- monoclinic InNbO₄, (001) surface plane, thickness t = 10.3 Å: DFT-r2SCAN IP 7.0 eV
- GaAlAsSb in Pmm2, (010) surface plane, thickness t = 18.8 Å: DFT-r2SCAN IP 4.9 eV